Relaxed structures from a DFT study of these cases:
- an In vacancy with added 3 H near the interface of amorphous HfO2 on amorphous In2O3
- an In vacancy near the interface of amorphous HfO2 on amorphous In2O3

They can include metastable forms and reference structures, such as a clean host or a free molecule. Learned potentials proposed many of the starting structures, and made any amorphous part.

A periodic cell (H3Hf40In51O158), relaxed in r2SCAN:
252
Lattice="11 0 0 0 11 0 0 0 26.2338" pbc="T T T"
O 10.882 9.502 0.012
Hf 7.726 8.143 0.218
Hf 5.635 5.445 0.349
O 9.535 7.153 0.261
O 5.84 9.454 0.272
O 0.018 4.584 0.391
In 1.833 5.704 0.524
O 3.94 6.418 0.527
In 9.851 0.251 0.627
O 1.076 0.85 0.57
O 7.744 0.875 0.743
O 2.737 3.688 1.006
O 2.785 9.681 1.111
In 5.748 0.334 1.403
In 0.772 2.944 1.435
In 4.3 8.284 1.366
O 3.796 1.269 1.602
O 6.585 7.158 1.679
O 8.665 9.334 1.685
O 9.913 2.009 1.88
In 10.712 8.316 1.899
O 1.505 7.241 2.046
In 7.94 2.88 2.069
O 5.619 4.588 2.137
In 2.124 0.162 2.443
O 6.115 2.01 2.647
In 4.196 3.063 2.71
O 1.012 4.769 2.922
O 0.193 10.197 3.049
O 8.295 4.712 3.116
O 5.651 10.148 3.24
O 1.389 1.97 3.297
O 4.266 7.493 3.342
In 7.508 9.123 3.362
In 6.541 5.928 3.476
In 10.186 5.378 3.728
In 2.376 6.419 3.74
O 10.005 7.497 3.789
In 10.307 1.425 3.894
O 8.266 1.955 4.096
O 3.505 4.506 4.19
O 2.671 10.557 4.489
In 6.355 0.93 4.568
O 4.357 1.979 4.648
O 7.158 7.558 4.603
In 1.563 3.619 4.691
O 10.423 3.41 4.753
In 4.229 9.046 4.788
In 0.774 9.563 5.008
O 7.873 10.387 4.97
O 2.231 8.028 5.201
O 6.44 4.974 5.417
In 8.34 3.565 5.516
O 1.233 5.58 5.589
O 10.739 0.475 5.676
In 4.816 3.687 5.814
O 9.252 5.5 5.795
In 8.932 7.525 5.765
In 3.199 0.855 6.131
O 6.716 2.362 6.221
O 5.08 10.672 6.167
O 1.86 2.577 6.463
O 4.642 7.885 6.54
O 10.325 8.931 6.467
In 8.997 10.625 6.655
In 2.645 6.707 6.909
In 6.022 6.317 7.095
In 10.773 4.965 7.2
O 4.217 5.177 7.236
O 9.617 3.1 7.42
O 7.495 7.852 7.387
In 0.347 1.595 7.52
O 4.235 2.321 7.452
O 1.894 10.905 7.595
In 5.671 9.334 7.828
In 6.017 1.35 7.881
O 7.401 10.748 8.074
O 1.658 5.046 8.163
O 10.292 6.669 8.297
O 10.14 0.135 8.379
O 1.832 7.787 8.449
In 2.965 3.544 8.537
In 0.351 9.198 8.542
O 7.282 5.212 8.611
In 8.468 7.085 9.134
O 4.711 10.983 9.051
O 5.447 7.738 9.209
In 8.669 3.51 9.343
O 1.485 2.14 9.36
H 4.526 7.66 9.526
In 2.627 0.294 9.615
O 6.625 2.426 9.587
O 9.561 8.934 9.689
O 10.455 4.421 9.819
In 1.085 6.153 9.816
In 8.705 10.884 9.974
In 5.989 4.508 10.128
O 4.031 4.086 10.213
O 1.338 9.897 10.416
O 9.284 1.879 10.643
H 6.43 9.29 10.568
O 6.762 10.169 10.812
In 5.504 0.937 10.885
O 2.935 6.981 10.897
In 0.289 2.911 11.048
O 7.93 7.329 11.094
H 5.531 6.927 11.174
O 3.525 1.125 11.363
O 7.696 4.369 11.364
O 0.266 7.108 11.449
O 1.553 4.615 11.555
O 5.566 6.06 11.613
In 9.622 8.333 11.815
In 1.924 8.505 11.864
In 3.527 5.313 11.988
O 9.014 10.351 12.055
O 6.716 1.234 12.48
In 8.224 2.69 12.475
O 0.881 1.598 12.728
In 7.505 6.103 12.715
O 10.161 3.692 12.858
In 0.07 5.534 12.918
In 2.958 2.254 13.062
O 4.465 3.672 13.084
O 5.881 8.74 13.239
In 7.174 10.302 13.235
O 0.201 9.055 13.28
O 9.38 6.875 13.446
In 10.432 10.989 13.395
O 3.134 8.95 13.476
O 9.222 1.598 14.029
O 3.883 6.053 14.076
O 7.179 3.552 14.238
O 1.598 3.895 14.209
O 6.488 6.156 14.529
O 3.632 0.992 14.572
Hf 0.104 2.654 14.599
Hf 4.658 8.034 14.602
O 0.708 6.41 14.713
O 8.787 9.392 14.662
In 2.261 10.363 14.722
Hf 5.35 4.318 14.818
O 0.533 0.543 15.134
Hf 10.414 8.046 15.124
O 6.882 0.378 15.159
Hf 2.385 5.53 15.497
Hf 7.919 2.216 15.639
O 9.678 3.655 15.656
O 1.199 8.819 15.689
O 3.573 3.879 15.916
O 6.21 8.463 15.898
O 3.861 9.736 16.029
Hf 4.905 0.594 16.178
O 9.181 6.536 16.247
O 5.879 2.601 16.28
O 3.354 7.146 16.31
Hf 7.134 6.856 16.483
Hf 8.074 10.076 16.492
O 9.141 0.833 16.59
O 0.881 2.458 16.597
O 5.723 5.34 16.703
O 10.039 9.351 16.893
Hf 9.386 4.748 17.291
Hf 2.319 8.532 17.326
Hf 0.1 0.767 17.389
O 1.715 5.058 17.358
O 8.045 3.23 17.495
O 6.241 10.729 17.489
O 3.654 1.166 17.614
Hf 2.56 3.135 17.638
O 7.851 8.367 17.787
O 1.51 10.407 17.877
Hf 6.239 3.975 18.011
O 0.686 7.496 18.107
O 7.644 5.617 18.261
O 4.388 3.453 18.549
O 10.6 4.465 18.793
Hf 9.948 8.616 18.814
O 8.486 10.388 18.814
O 1.5 1.681 18.944
O 10.088 1.56 19.038
Hf 6.578 9.675 19.123
O 3.189 9.041 19.163
Hf 1.21 5.841 19.347
Hf 2.922 0.153 19.354
O 5.84 7.834 19.354
O 2.122 3.901 19.629
O 3.155 6.258 19.577
O 9.069 7.19 19.904
O 4.96 10.712 19.916
Hf 0.238 2.936 20.125
O 6.129 4.463 20.091
Hf 7.15 6.401 20.212
O 10.505 9.908 20.248
Hf 8.947 0.599 20.423
Hf 4.085 3.676 20.52
Hf 4.031 7.679 20.487
O 7.206 1.799 20.594
O 0.508 7.432 20.627
O 3.677 1.707 20.774
O 7.189 10.24 21.061
O 0.288 4.919 21.185
O 1.939 10.755 21.203
O 9.584 2.49 21.342
O 8.43 5.133 21.296
Hf 5.621 0.779 21.525
O 5.487 6.664 21.498
Hf 0.854 9.104 21.718
Hf 7.447 3.488 21.835
Hf 9.908 6.531 21.831
O 1.097 2.473 21.989
O 3.196 4.718 21.988
O 7.807 7.593 21.995
O 2.793 8.077 22.025
O 5.371 2.854 22.155
O 9.332 0.123 22.375
O 10.021 8.525 22.634
O 4.267 10.932 22.735
Hf 2.475 1.066 22.818
Hf 8.055 9.558 22.883
Hf 1.321 4.449 23.014
O 6.462 4.787 23.205
O 0.667 6.47 23.197
Hf 10.236 1.79 23.282
Hf 6.48 6.809 23.371
O 6.798 0.323 23.533
O 8.211 2.781 23.521
Hf 4.444 4.397 23.62
O 6.169 8.838 23.64
O 0.82 0.605 23.823
O 3 2.82 23.824
O 1.169 9.05 23.806
O 9.232 6.281 23.898
O 4.555 6.442 23.937
O 10.757 3.66 23.999
Hf 2.634 7.32 23.981
O 2.501 5.234 24.514
Hf 5.041 10.311 24.535
Hf 10.484 7.876 24.676
O 8.596 9.015 24.8
O 3.148 0.426 24.868
O 3.54 8.907 24.918
O 9.371 1.136 25.024
Hf 7.44 1.77 25.108
In 9.414 4.751 25.332
O 6.885 6.57 25.419
O 4.994 3.877 25.514
O 5.495 1.121 25.599
O 1.301 7.396 25.593
Hf 1.789 10.085 25.554
In 3.546 2.236 25.886
O 7.829 3.628 26.211

A periodic cell (H3Hf40In51O158), relaxed in r2SCAN:
252
Lattice="11 0 0 0 11 0 0 0 26.2338" pbc="T T T"
O 10.878 9.5 0.011
Hf 7.722 8.138 0.222
O 9.531 7.144 0.252
O 5.835 9.452 0.264
O 0.02 4.586 0.398
Hf 5.628 5.455 0.351
O 3.931 6.423 0.519
In 9.848 0.251 0.623
O 1.078 0.853 0.561
In 1.828 5.709 0.552
O 7.745 0.866 0.734
O 2.741 3.691 1
O 2.782 9.694 1.099
In 5.752 0.336 1.398
In 0.779 2.944 1.436
In 4.285 8.289 1.361
O 3.803 1.276 1.596
O 6.577 7.146 1.658
O 8.673 9.33 1.678
O 9.918 2.006 1.869
In 10.726 8.328 1.906
In 7.951 2.893 2.07
O 5.624 4.593 2.134
O 1.525 7.264 2.053
In 2.13 0.173 2.439
O 6.126 2.018 2.63
In 4.201 3.071 2.708
O 1.04 4.787 2.915
O 8.321 4.739 3.071
O 0.204 10.207 3.058
O 5.669 10.161 3.233
O 1.403 1.982 3.293
O 4.271 7.509 3.333
In 7.526 9.148 3.365
In 6.569 5.93 3.464
In 10.205 5.373 3.723
In 2.384 6.436 3.757
O 10.025 7.487 3.776
In 10.316 1.425 3.886
O 8.278 1.982 4.087
O 3.52 4.519 4.19
O 2.699 10.577 4.473
In 6.376 0.952 4.557
O 4.383 2 4.637
O 7.187 7.565 4.575
O 10.439 3.412 4.721
In 1.574 3.637 4.701
In 4.25 9.061 4.776
In 0.816 9.599 5.027
O 7.905 10.416 4.96
O 2.257 8.05 5.21
O 6.481 4.987 5.405
In 8.383 3.568 5.542
O 1.256 5.595 5.601
O 10.756 0.491 5.673
In 8.972 7.521 5.735
In 4.847 3.712 5.803
O 9.303 5.498 5.814
In 3.231 0.877 6.116
O 5.115 10.689 6.136
O 6.743 2.379 6.208
O 1.88 2.593 6.467
O 4.676 7.9 6.526
O 10.358 8.934 6.451
In 9.023 10.619 6.654
In 2.685 6.721 6.914
In 6.066 6.335 7.09
O 4.259 5.196 7.228
In 10.793 4.997 7.28
O 7.557 7.88 7.323
O 4.268 2.329 7.428
O 9.637 3.098 7.413
In 0.375 1.593 7.518
O 1.933 10.91 7.556
In 5.702 9.354 7.784
In 6.054 1.378 7.869
O 7.43 10.765 8.079
O 1.718 5.075 8.171
O 10.317 6.736 8.337
O 10.179 0.12 8.369
In 3.005 3.544 8.529
O 1.881 7.805 8.46
In 0.324 9.128 8.54
O 7.319 5.224 8.59
O 4.746 10.976 9.019
In 8.435 7.121 9.124
O 5.674 7.73 9.135
In 8.693 3.526 9.345
O 1.532 2.123 9.357
In 2.646 0.252 9.575
O 6.661 2.429 9.583
O 10.535 4.413 9.723
H 4.892 7.591 9.7
O 9.546 8.956 9.696
In 1.176 6.168 9.843
In 8.735 10.91 9.963
O 4.078 4.009 10.212
In 6.027 4.591 10.167
O 1.334 9.892 10.418
H 6.538 9.271 10.465
O 9.348 1.877 10.637
In 5.541 0.949 10.831
O 6.777 10.135 10.842
O 2.975 7.001 10.936
In 0.338 2.943 11.013
O 7.952 7.36 11.101
O 7.847 4.361 11.278
O 3.564 1.007 11.357
O 0.296 7.113 11.457
O 1.603 4.63 11.571
O 5.609 5.892 11.725
In 9.646 8.325 11.81
In 1.94 8.515 11.871
In 3.627 5.312 11.975
O 9.055 10.355 12.048
O 6.746 1.229 12.437
In 8.254 2.7 12.447
H 5.559 8.596 12.358
O 0.928 1.625 12.711
In 7.47 6.096 12.663
O 10.198 3.684 12.841
In 0.096 5.536 12.928
In 2.995 2.166 13.009
O 4.394 3.625 13.159
O 5.915 8.706 13.249
In 7.264 10.359 13.246
In 10.517 0.044 13.299
O 0.236 9.089 13.288
O 9.398 6.88 13.444
O 3.179 8.948 13.496
O 9.229 1.581 14.005
O 7.147 3.483 14.197
O 3.93 6.048 14.183
O 1.541 3.954 14.259
O 3.625 0.942 14.572
Hf 0.096 2.667 14.599
O 6.632 6.058 14.577
O 0.731 6.455 14.71
O 8.726 9.353 14.657
In 2.23 10.351 14.748
Hf 5.352 4.324 14.808
Hf 4.487 8.027 14.813
O 6.865 0.372 15.139
O 0.526 0.557 15.118
Hf 10.396 8.041 15.108
Hf 2.362 5.489 15.508
Hf 7.913 2.223 15.618
O 9.651 3.654 15.641
O 1.181 8.822 15.715
O 6.171 8.433 15.834
O 3.556 3.86 15.946
O 3.825 9.72 16.068
Hf 4.889 0.625 16.186
O 5.867 2.592 16.281
O 9.207 6.54 16.267
O 3.312 7.17 16.349
Hf 7.141 6.831 16.451
Hf 8.06 10.083 16.483
O 9.125 0.836 16.581
O 0.854 2.464 16.611
O 5.684 5.356 16.715
O 10.018 9.362 16.88
Hf 9.382 4.743 17.292
Hf 0.073 0.773 17.389
O 1.687 5.065 17.367
Hf 2.237 8.534 17.395
O 8.023 3.236 17.477
O 6.215 10.712 17.462
O 3.625 1.165 17.612
Hf 2.542 3.137 17.651
O 7.816 8.376 17.756
O 1.481 10.411 17.895
Hf 6.219 3.982 18.007
O 0.633 7.495 18.135
O 7.636 5.618 18.244
O 4.378 3.432 18.562
O 10.581 4.455 18.803
Hf 9.892 8.625 18.8
O 8.46 10.391 18.804
O 10.071 1.556 19.037
O 1.485 1.683 18.954
Hf 6.551 9.682 19.118
O 3.166 9.056 19.192
Hf 2.906 0.162 19.375
Hf 1.184 5.833 19.374
O 5.824 7.843 19.36
O 2.113 3.906 19.639
O 3.124 6.286 19.555
O 9.05 7.19 19.895
O 4.953 10.735 19.905
Hf 0.225 2.93 20.135
O 6.118 4.465 20.082
Hf 7.136 6.401 20.209
O 10.477 9.893 20.242
Hf 8.932 0.595 20.425
Hf 4.079 3.665 20.531
Hf 4.016 7.674 20.499
O 7.196 1.796 20.591
O 0.501 7.413 20.657
O 3.651 1.703 20.792
O 7.179 10.236 21.054
O 0.274 4.909 21.193
O 1.913 10.756 21.207
O 9.572 2.483 21.34
O 8.418 5.131 21.286
Hf 5.62 0.773 21.538
O 5.475 6.657 21.495
Hf 0.836 9.099 21.722
Hf 7.44 3.486 21.833
Hf 9.892 6.527 21.84
O 1.083 2.469 21.996
O 3.188 4.722 21.983
O 7.797 7.589 21.99
O 2.779 8.072 22.033
O 5.365 2.847 22.151
O 9.325 0.118 22.372
O 10.008 8.521 22.636
O 4.253 10.917 22.727
Hf 2.47 1.064 22.822
Hf 8.046 9.554 22.883
Hf 1.313 4.445 23.025
O 6.451 4.784 23.195
O 0.649 6.458 23.212
Hf 10.228 1.787 23.284
Hf 6.478 6.805 23.373
O 6.783 0.322 23.515
O 8.202 2.772 23.513
Hf 4.434 4.403 23.624
O 6.16 8.835 23.632
O 0.813 0.6 23.829
O 2.99 2.823 23.82
O 1.157 9.044 23.808
O 9.213 6.277 23.893
O 4.55 6.446 23.937
O 10.745 3.657 24.005
Hf 2.625 7.317 23.992
O 2.501 5.232 24.511
Hf 5.034 10.306 24.534
Hf 10.477 7.872 24.68
O 8.586 9.012 24.797
O 3.148 0.432 24.861
O 3.53 8.91 24.916
O 9.363 1.128 25.017
Hf 7.436 1.776 25.113
In 9.415 4.764 25.346
O 6.884 6.566 25.411
O 4.997 3.878 25.51
Hf 1.78 10.097 25.549
O 5.495 1.119 25.59
O 1.292 7.386 25.599
In 3.55 2.239 25.885
O 7.836 3.62 26.203

A periodic cell (H3Hf40In51O158), relaxed in r2SCAN:
252
Lattice="11 0 0 0 11 0 0 0 26.2338" pbc="T T T"
O 10.88 9.498 0.009
Hf 7.719 8.15 0.217
O 9.527 7.152 0.257
O 5.845 9.465 0.25
O 0.017 4.584 0.381
Hf 5.595 5.471 0.352
O 3.913 6.453 0.539
In 9.852 0.252 0.63
O 1.075 0.843 0.568
In 1.818 5.716 0.552
O 7.743 0.869 0.737
O 2.73 3.693 1.002
O 2.8 9.676 1.116
In 5.746 0.342 1.393
In 0.766 2.944 1.435
In 4.336 8.301 1.422
O 3.789 1.272 1.595
O 6.541 7.196 1.685
O 8.659 9.332 1.68
O 9.905 2.012 1.879
In 10.697 8.322 1.909
In 7.933 2.895 2.067
O 5.6 4.608 2.134
O 1.488 7.249 2.065
In 2.121 0.159 2.449
O 6.107 2.018 2.635
In 4.187 3.067 2.705
O 0.995 4.771 2.913
O 0.18 10.204 3.042
O 8.273 4.745 3.08
O 5.634 10.135 3.209
O 1.376 1.967 3.292
O 4.261 7.486 3.386
In 7.501 9.127 3.36
In 6.511 5.942 3.491
In 10.164 5.385 3.713
In 2.361 6.424 3.758
O 9.992 7.508 3.799
In 10.288 1.433 3.9
O 8.248 1.987 4.09
O 3.491 4.503 4.182
O 2.649 10.552 4.492
In 6.335 0.932 4.562
O 4.343 1.976 4.639
O 7.146 7.572 4.607
In 1.554 3.614 4.683
O 10.412 3.42 4.754
In 4.22 9.048 4.832
O 7.877 10.421 4.935
In 0.743 9.559 5.005
O 2.207 8.035 5.217
O 6.419 4.982 5.433
In 8.316 3.569 5.53
O 1.23 5.58 5.579
O 10.717 0.476 5.678
In 4.804 3.678 5.81
O 9.231 5.497 5.766
In 8.903 7.518 5.792
In 3.184 0.845 6.132
O 6.699 2.356 6.22
O 5.064 10.665 6.165
O 1.842 2.567 6.456
O 10.297 8.934 6.471
O 4.607 7.888 6.58
In 8.969 10.623 6.652
In 2.622 6.722 6.925
In 10.767 4.962 7.151
O 4.17 5.152 7.224
In 5.972 6.299 7.158
O 9.623 3.11 7.423
O 7.461 7.835 7.409
In 0.329 1.591 7.528
O 4.217 2.304 7.455
O 1.859 10.902 7.611
In 5.992 1.313 7.866
In 5.654 9.285 7.941
O 7.362 10.709 8.043
O 1.631 5.047 8.159
O 10.246 6.632 8.267
O 10.09 0.152 8.389
In 2.959 3.558 8.522
O 1.775 7.788 8.462
O 7.284 5.182 8.622
In 0.342 9.252 8.555
O 4.691 10.936 9.028
In 8.45 7.082 9.144
O 5.383 7.525 9.154
In 8.68 3.509 9.342
O 1.486 2.149 9.361
H 4.468 7.466 9.499
In 2.643 0.31 9.615
O 6.634 2.411 9.556
O 9.563 8.919 9.688
In 1.02 6.152 9.796
O 10.446 4.448 9.869
In 8.624 10.861 9.978
In 5.992 4.456 10.135
O 4.021 4.098 10.204
O 1.345 9.932 10.442
O 9.304 1.89 10.655
In 5.578 0.901 10.881
O 2.952 7.003 10.878
O 6.805 10.245 10.883
In 0.299 2.924 11.043
H 5.618 6.848 11.028
O 7.966 7.281 11.118
O 3.583 1.129 11.34
O 7.706 4.35 11.36
O 0.283 7.121 11.458
O 1.567 4.628 11.568
O 5.59 6.057 11.6
In 9.626 8.334 11.812
In 1.935 8.508 11.849
In 3.541 5.339 11.963
O 9.119 10.366 12.049
H 5.576 8.813 12.293
In 8.259 2.691 12.471
O 6.645 1.378 12.582
O 0.937 1.628 12.722
In 7.549 6.041 12.715
O 10.182 3.699 12.883
In 0.096 5.542 12.922
In 3.02 2.243 13.025
O 4.469 3.711 13.086
In 7.265 10.433 13.143
O 5.908 8.783 13.201
In 10.54 0.026 13.33
O 0.256 9.064 13.294
O 9.407 6.876 13.454
O 3.196 8.945 13.463
O 9.253 1.582 14.022
O 3.873 6.073 14.098
O 1.605 3.919 14.229
O 7.226 3.597 14.262
O 6.498 6.15 14.505
O 3.648 0.975 14.555
Hf 0.125 2.663 14.6
O 8.773 9.368 14.635
O 0.723 6.422 14.724
Hf 4.545 8.015 14.742
In 2.273 10.357 14.721
Hf 5.373 4.32 14.812
O 6.902 0.374 15.137
O 0.56 0.551 15.127
Hf 10.421 8.057 15.105
Hf 2.38 5.5 15.492
Hf 7.94 2.217 15.624
O 9.698 3.641 15.671
O 1.218 8.824 15.698
O 6.217 8.461 15.798
O 3.588 3.871 15.921
O 3.865 9.722 16.029
Hf 4.922 0.616 16.165
O 9.186 6.523 16.236
O 5.889 2.595 16.262
O 3.364 7.167 16.311
Hf 7.154 6.853 16.446
Hf 8.079 10.073 16.452
O 9.154 0.827 16.585
O 0.897 2.464 16.601
O 5.728 5.353 16.69
O 10.032 9.326 16.872
Hf 9.389 4.745 17.294
Hf 0.108 0.778 17.385
O 1.734 5.068 17.363
Hf 2.283 8.531 17.365
O 8.043 3.227 17.491
O 6.241 10.716 17.458
O 3.656 1.16 17.598
Hf 2.573 3.136 17.643
O 7.817 8.371 17.744
O 1.503 10.402 17.887
Hf 6.245 3.985 18.005
O 0.675 7.494 18.118
O 7.645 5.624 18.247
O 4.403 3.44 18.551
O 10.609 4.464 18.79
Hf 9.932 8.626 18.808
O 8.492 10.374 18.804
O 1.512 1.683 18.943
O 10.096 1.557 19.034
Hf 6.578 9.68 19.107
O 3.195 9.05 19.172
Hf 2.932 0.158 19.362
Hf 1.212 5.837 19.363
O 5.842 7.843 19.361
O 2.134 3.904 19.631
O 3.153 6.28 19.564
O 9.06 7.201 19.89
O 4.973 10.727 19.902
Hf 0.246 2.933 20.128
O 6.135 4.468 20.082
Hf 7.148 6.404 20.213
O 10.505 9.904 20.245
Hf 8.951 0.595 20.418
Hf 4.097 3.669 20.525
Hf 4.036 7.681 20.5
O 7.213 1.797 20.587
O 0.508 7.426 20.639
O 3.677 1.704 20.775
O 7.196 10.237 21.047
O 0.294 4.916 21.182
O 1.94 10.751 21.2
O 9.59 2.486 21.335
O 8.436 5.132 21.284
Hf 5.633 0.774 21.53
O 5.488 6.66 21.503
Hf 0.854 9.103 21.724
Hf 7.456 3.486 21.829
Hf 9.905 6.532 21.835
O 1.103 2.473 21.986
O 3.204 4.718 21.982
O 7.809 7.587 21.99
O 2.79 8.069 22.031
O 5.38 2.849 22.147
O 9.332 0.121 22.367
O 10.019 8.525 22.635
O 4.266 10.927 22.726
Hf 2.479 1.063 22.82
Hf 8.052 9.557 22.878
Hf 1.323 4.447 23.018
O 6.467 4.783 23.198
O 0.653 6.461 23.207
Hf 10.238 1.785 23.281
Hf 6.496 6.802 23.382
O 6.795 0.318 23.515
O 8.213 2.771 23.511
Hf 4.447 4.4 23.622
O 6.167 8.832 23.628
O 0.819 0.6 23.812
O 3.003 2.819 23.82
O 1.167 9.044 23.81
O 9.211 6.282 23.892
O 10.754 3.659 23.992
O 4.567 6.439 23.952
Hf 2.636 7.317 23.992
O 2.506 5.234 24.507
Hf 5.04 10.306 24.532
Hf 10.48 7.877 24.681
O 8.588 9.012 24.796
O 3.146 0.424 24.866
O 3.54 8.911 24.906
O 9.373 1.125 25.018
Hf 7.445 1.77 25.11
In 9.411 4.754 25.33
O 6.883 6.565 25.432
O 4.987 3.888 25.518
O 5.496 1.128 25.584
O 1.299 7.394 25.597
Hf 1.795 10.076 25.566
In 3.543 2.237 25.884
O 7.843 3.608 26.198

A periodic cell (H3Hf40In51O158, charge +1, net moment 1 μB), relaxed in r2SCAN:
252
Lattice="11 0 0 0 11 0 0 0 26.2338" pbc="T T T"
O 10.906 9.508 0.027
Hf 5.405 5.509 0.193
O 5.854 9.51 0.244
O 9.526 7.207 0.299
Hf 7.736 8.214 0.255
O 10.965 4.579 0.399
O 1.107 0.86 0.54
In 9.827 0.238 0.616
O 3.794 6.55 0.587
O 7.738 0.885 0.725
In 1.714 5.754 0.751
O 2.726 3.727 0.978
O 2.819 9.714 1.136
In 5.751 0.388 1.384
In 0.775 2.912 1.358
In 4.374 8.365 1.473
O 3.802 1.317 1.585
O 8.676 9.423 1.714
O 9.924 1.997 1.842
O 6.569 7.48 1.862
In 7.965 2.896 2.002
O 5.564 4.725 2.007
In 10.658 8.418 1.966
O 1.43 7.367 2.168
In 2.151 0.196 2.458
O 6.121 2.099 2.606
In 4.214 3.134 2.663
O 1.028 4.857 2.87
O 8.296 4.764 2.962
O 0.195 10.279 3.1
O 5.621 10.201 3.22
O 1.387 2.015 3.254
In 6.567 5.939 3.399
O 4.224 7.553 3.43
In 7.424 9.063 3.361
In 10.154 5.41 3.642
In 2.359 6.512 3.816
O 9.872 7.518 3.767
In 10.315 1.433 3.86
O 8.277 1.988 4.055
O 3.51 4.534 4.16
In 6.368 0.959 4.526
O 2.671 10.612 4.5
O 4.377 1.994 4.616
In 1.572 3.654 4.634
O 10.43 3.461 4.693
O 7.074 7.519 4.696
In 4.213 9.095 4.868
O 7.846 10.379 4.951
In 0.79 9.661 5.073
O 6.462 4.909 5.314
O 2.222 8.109 5.302
In 8.361 3.557 5.512
O 1.276 5.619 5.564
O 10.704 0.539 5.686
O 9.232 5.524 5.728
In 4.803 3.703 5.779
In 8.927 7.561 5.758
In 3.209 0.907 6.128
O 6.756 2.337 6.209
O 5.064 10.683 6.194
O 1.853 2.616 6.427
O 10.303 8.975 6.47
O 4.642 7.907 6.631
In 8.962 10.663 6.644
In 6.093 6.335 6.89
In 2.68 6.747 6.968
In 10.798 5.006 7.083
O 4.269 5.222 7.199
O 4.244 2.37 7.425
O 9.652 3.167 7.419
O 7.463 7.889 7.403
In 0.344 1.639 7.512
O 1.883 10.94 7.583
In 6.023 1.39 7.878
In 5.668 9.366 7.879
O 1.651 5.062 8.139
O 7.393 10.769 8.108
O 10.248 6.617 8.265
O 10.119 0.186 8.369
In 2.966 3.572 8.521
O 1.758 7.799 8.461
In 0.355 9.28 8.534
O 7.279 5.251 8.568
O 4.709 0.086 9.062
In 8.453 7.11 9.113
In 8.696 3.568 9.349
O 1.483 2.174 9.351
O 5.395 8.056 9.49
In 2.636 0.346 9.619
O 6.651 2.475 9.57
H 4.444 7.92 9.667
O 9.568 8.954 9.668
In 1.002 6.143 9.784
O 10.448 4.457 9.948
In 8.693 10.909 9.972
In 5.995 4.545 10.082
O 4.046 4.066 10.2
O 1.348 9.943 10.403
O 9.281 1.911 10.648
H 6.286 9.378 10.553
O 2.889 6.976 10.839
In 5.505 1.032 10.886
O 6.701 10.201 10.889
H 5.498 6.962 11.001
In 0.3 2.886 11.078
O 7.934 7.369 11.07
O 3.523 1.165 11.383
O 7.66 4.405 11.396
O 0.248 7.106 11.444
O 5.532 6.128 11.519
O 1.558 4.59 11.597
In 9.628 8.349 11.796
In 1.916 8.508 11.805
In 3.522 5.325 11.936
O 9.027 10.363 12.034
O 6.714 1.289 12.494
In 8.245 2.723 12.492
In 7.428 6.187 12.674
O 0.878 1.567 12.762
O 10.171 3.679 12.917
In 0.037 5.537 12.888
In 2.956 2.272 13.081
O 4.476 3.701 13.093
In 7.192 10.35 13.191
O 6.036 8.613 13.332
O 0.28 9.046 13.267
O 9.35 6.899 13.437
O 3.206 8.994 13.39
In 10.397 10.923 13.476
O 9.233 1.568 14.046
O 3.706 6.142 13.978
O 1.634 3.841 14.227
O 7.229 3.46 14.306
O 6.383 6.044 14.471
O 3.649 0.952 14.56
Hf 0.118 2.621 14.6
Hf 4.498 7.99 14.595
O 8.916 9.452 14.619
O 0.668 6.327 14.748
In 2.25 10.346 14.681
Hf 5.403 4.179 14.828
O 6.916 0.313 15.133
Hf 10.418 7.979 15.122
O 0.553 0.517 15.18
Hf 2.386 5.459 15.463
O 6.362 8.476 15.518
Hf 7.965 2.118 15.68
O 9.69 3.55 15.721
O 1.208 8.804 15.703
O 3.6 3.828 15.905
O 3.874 9.659 15.998
Hf 4.922 0.571 16.172
O 9.092 6.394 16.175
O 5.891 2.514 16.288
O 3.425 7.109 16.283
Hf 7.118 6.746 16.388
Hf 8.075 9.963 16.468
O 9.193 0.695 16.622
O 0.929 2.46 16.602
O 5.741 5.246 16.691
O 9.879 8.932 16.933
Hf 9.365 4.685 17.317
Hf 2.38 8.511 17.323
Hf 0.148 0.794 17.41
O 1.8 5.033 17.369
O 8.05 3.144 17.546
O 6.277 10.741 17.467
O 3.606 1.063 17.58
Hf 2.6 3.098 17.635
O 7.368 8.317 17.618
Hf 6.268 3.921 18.046
O 1.37 10.284 17.986
O 0.823 7.425 18.11
O 7.638 5.583 18.259
O 4.432 3.334 18.554
O 10.64 4.447 18.774
O 8.55 10.174 18.812
O 10.085 1.537 19.023
O 1.515 1.637 18.95
Hf 10.209 8.593 18.956
Hf 6.569 9.645 19.108
O 3.235 8.991 19.174
Hf 1.281 5.789 19.34
Hf 2.931 0.103 19.391
O 5.829 7.847 19.539
O 2.153 3.853 19.615
O 3.219 6.2 19.633
O 9.053 7.256 19.832
O 4.975 10.731 19.886
Hf 0.247 2.912 20.12
O 6.128 4.465 20.094
Hf 7.147 6.399 20.238
Hf 8.958 0.535 20.402
O 10.558 9.968 20.369
Hf 4.102 3.636 20.515
O 7.223 1.776 20.56
O 0.483 7.496 20.594
Hf 4.043 7.624 20.595
O 3.661 1.671 20.798
O 7.201 10.223 21.039
O 0.326 4.936 21.154
O 1.999 10.683 21.226
O 9.596 2.465 21.314
O 8.463 5.127 21.273
Hf 5.646 0.753 21.521
O 5.489 6.595 21.625
Hf 7.485 3.459 21.806
Hf 9.902 6.545 21.841
Hf 0.888 9.097 21.827
O 1.104 2.457 21.973
O 3.211 4.689 21.961
O 7.832 7.567 21.981
O 5.399 2.835 22.126
O 2.775 7.987 22.122
O 9.292 0.126 22.369
O 10.021 8.524 22.674
O 4.286 10.89 22.716
Hf 2.511 1.052 22.805
Hf 8.046 9.549 22.886
Hf 1.323 4.445 22.998
O 6.523 4.735 23.231
O 0.568 6.433 23.228
Hf 10.25 1.756 23.257
O 6.794 0.281 23.501
O 8.233 2.727 23.476
Hf 6.615 6.742 23.457
Hf 4.466 4.377 23.571
O 0.829 0.534 23.748
O 6.191 8.778 23.654
O 3.017 2.802 23.801
O 9.091 6.29 23.906
O 1.18 8.984 23.893
O 10.76 3.637 23.979
Hf 2.662 7.279 24.11
O 4.68 6.358 24.173
O 2.537 5.216 24.432
Hf 5.059 10.284 24.531
Hf 10.469 7.867 24.729
O 3.157 0.416 24.841
O 8.596 9.042 24.82
O 9.389 1.102 25
O 3.557 8.899 24.954
Hf 7.452 1.75 25.082
In 9.403 4.713 25.288
O 4.966 3.836 25.475
O 5.5 1.121 25.557
O 6.89 6.581 25.57
O 1.262 7.295 25.634
Hf 1.816 10.099 25.589
In 3.535 2.232 25.864
O 7.875 3.55 26.136
